[DFT-r2SCAN] ScCd2 (P6/mmm): ρλ perpendicular to the c-axis = 13.67 10⁻¹⁶ Ω m², bulk resistivity × MFP, c direction = 7.076 10⁻¹⁶ Ω m²